{"compound": "CuAu-ordered CuAlSe2", "system": "+0.8% uniaxial strain along [110]", "method": "rVV10", "lowest optical-branch frequency at the BZ center (negative for an imaginary mode) [cm^-1]": 12.95}
{"compound": "TiMoCN", "space_group": "P4mm", "method": "SOGGA", "volume [Å³/atom]": 9.7}
{"compound": "AgSnSb", "space_group": "F-43m", "system": "+0.75% uniaxial strain along [001]", "method": "vdW-DF2", "volume [Å³/atom]": 30.5}
{"compound": "LaIrCo2", "space_group": "C2/m", "method": "DFT (r2SCAN)", "mass per unit volume [g cm⁻³]": 9.736, "average nearest-neighbour interatomic distance [Å]": 2.537, "lattice constant a [Å]": 7.302, "lattice constant b [Å]": 4.216, "lattice parameter c [Å]": 5.539, "conventional unit-cell parameter β [degrees]": 116.1}
{"compound": "CuAgIn4Sn4", "space_group": "Amm2", "method": "vdW-DF", "volume [Å³/atom]": 27.4}
{"compound": "CrFe2Pd2", "space_group": "I4/mmm", "system": "at 1.5 GPa", "method": "DFT-PBEsol", "remark": "doubtful", "DOS near E_F (about ±0.2 eV) [states/eV per atom]": 1.131, "spin polarisation in the vicinity of the Fermi level [%]": -11.29, "largest on-site spin moment [μB]": 2.124}
{"compound": "Sr2CdB2O6", "space_group": "C2/m", "method": "hybrid DFT (HSE06)", "volume [Å³/atom]": 12.4}
{"compound": "CaCo2Si2", "space_group": "I4/mmm", "system": "on the lattice of CaAg2Si2", "method": "rSCAN", "DOS near E_F (about ±0.2 eV) [states/eV per atom]": 0.507, "spin polarisation in the vicinity of the Fermi level [%]": -0.72, "largest on-site spin moment [μB]": 0.860}
{"compound": "ordered Hf2Se0.5S0.5", "space_group": "P-6m2", "method": "revTPSS", "volume [Å³/atom]": 19.7}
{"compound": "GaAl2SbP2", "space_group": "Cm", "method": "PET-MAD-S 1.6 (machine-learned potential)", "elastic Debye temperature θ_D [K]": 378.7}
{"compound": "K2PtS2", "space_group": "Cmc21", "system": "at 4 GPa", "method": "evGW0@r²SCAN", "calculated energy gap [eV]": 3.04}
{"compound": "HfS", "space_group": "I41md", "system": "-1% biaxial strain in the (001) plane", "method": "BEEF-vdW", "remark": "without LO-TO splitting", "highest optical phonon frequency at Γ [cm^-1]": 356}
{"compound": "YRu2GeSi", "space_group": "I4mm", "system": "+2% biaxial strain in the (001) plane", "method": "r²SCAN+SOC", "E(ε) − E(0) [meV per atom]": 12.42, "average in-plane normal stress (+ tensile, − compressive) [GPa]": 5.743}
{"compound": "NbV2Au3", "space_group": "P4/mmm", "method": "SCAN", "volume [Å³/atom]": 15.5}
{"compound": "P2Se3", "space_group": "P-3m1", "method": "rev-vdW-DF2", "polycrystalline shear modulus in the Voigt-Reuss-Hill approximation [GPa]": 21.62, "modulus of elasticity (Hill average) [GPa]": 55.20, "elastic stiffness c11 [GPa]": 120.8, "elastic stiffness c12 [GPa]": 31.51, "elastic stiffness c13 [GPa]": 15.69}
{"compound": "Au6SnSb", "space_group": "Fm-3m", "method": "TPSS", "DOS near E_F (about ±0.2 eV) [states/eV per atom]": 0.334}
{"compound": "HfSc3Co2", "space_group": "Fmm2", "method": "DFT (r2SCAN)", "DOS near E_F (about ±0.2 eV) [states/eV per atom]": 1.153}
{"compound": "ordered Sc0.75Al0.25N", "space_group": "Cmmm", "method": "PET-OMAD-S (machine-learned potential)", "remark": "without LO-TO splitting", "highest optical phonon frequency at Γ [cm^-1]": 705}
{"compound": "ordered Sc2Se1.5S0.5Te", "space_group": "C2", "system": "+2% biaxial strain in the (010) plane", "method": "HSE03+SOC", "calculated min. direct gap [eV]": 1.557, "E(ε) − E(0) [meV per atom]": 7.860, "average in-plane normal stress (+ tensile, − compressive) [GPa]": 2.308}
{"compound": "H", "space_group": "I4/mmm", "system": "at 1 GPa", "experiment": "H2 (solid, P63/mmc): optical gap 10.9 eV (electronic excitation threshold at zero pressure)", "method": "MS0", "calculated energy gap [eV]": 8.98}
{"compound": "SbSe2S3F", "space_group": "P1", "method": "evGW0@r²SCAN", "calculated min. direct gap [eV]": 1.979}
{"compound": "NaLiRaSnSe4", "space_group": "I-4", "method": "DFT (r2SCAN)", "remark": "without LO-TO splitting", "highest optical phonon frequency at Γ [cm^-1]": 314}
{"compound": "YZr2Al", "space_group": "P4/mmm", "method": "DFT (r2SCAN)", "mass per unit volume [g cm⁻³]": 5.468, "average nearest-neighbour interatomic distance [Å]": 3.175, "lattice constant a [Å]": 4.494, "lattice parameter c [Å]": 4.485, "average distance from the Y site to its 12 nearest neighbors [Å]": 3.176}
{"compound": "TaRu5Si4", "space_group": "P4/mmm", "method": "DFT (LDA)", "remark": "doubtful: it includes the strain energy of another functional's geometry", "ΔH_f [eV per atom]": -0.64}
{"compound": "Rb2TeCl4I2", "space_group": "I4/m", "method": "r²SCAN-L", "volume [Å³/atom]": 35.3}
{"compound": "WMo2Pt", "space_group": "Ama2", "method": "DFT-PBEsol", "volume [Å³/atom]": 15.3}
{"compound": "Ti2ZrVGe2", "space_group": "P-4m2", "method": "DFT-PBEsol", "DOS near E_F (about ±0.2 eV) [states/eV per atom]": 0.873, "polycrystalline shear modulus in the Voigt-Reuss-Hill approximation [GPa]": 44.10, "modulus of elasticity (Hill average) [GPa]": 119.5, "elastic stiffness c11 [GPa]": 161.7, "elastic stiffness c12 [GPa]": 148.1, "elastic stiffness c13 [GPa]": 81.14}
{"compound": "AgCuCdSnSeS3", "space_group": "P1", "system": "-1.5% biaxial strain in the (010) plane", "method": "PET-MAD-S 1.6 (machine-learned potential)", "E(ε) − E(0) [meV per atom]": 2.271, "average in-plane normal stress (+ tensile, − compressive) [GPa]": -0.998}
{"compound": "In2Ga4AsP3BiSb", "space_group": "C2", "method": "PET-OMAD-S (machine-learned potential)", "ΔH_f [eV per atom]": -0.16}
{"compound": "ordered In0.4Al0.6P0.2As0.8", "space_group": "I-4m2", "system": "at 8 GPa", "method": "r²SCAN+D3(BJ)", "static dielectric constant ε_0": 10.7}
{"compound": "W2ZnSi3", "space_group": "P4mm", "method": "DFT-PBEsol", "resistivity–mean free path product in the basal plane [10⁻¹⁶ Ω m²]": 11.05, "ρ × λ parallel to the c axis [10⁻¹⁶ Ω m²]": 16.07, "ν_VRH": 0.303}
{"compound": "CaGeTe2", "space_group": "P4/mmm", "method": "vdW-DF3-opt2", "direction-averaged hole mass m_h (harmonic mean) [m_0]": 0.128}